Simulation summary

According to DFT-r2SCAN, La1 Na1 O4 V1 (No. 129) (-2.25% uniaxial strain along [001]) (remark: not the ground state) has a lowest Γ-point phonon frequency excluding acoustic modes (imaginary reported as negative) of 68.07 1/cm.

According to optB88-vdW, Ag4 La1 Te8 Y3 (No. 1) (remark: doubtful: it includes the strain energy of another functional's geometry) has an energy relative to the composition-weighted average of YAgTe<sub>2</sub> and LaAgTe<sub>2</sub> in their P212121 forms of 2.681 meV/atom.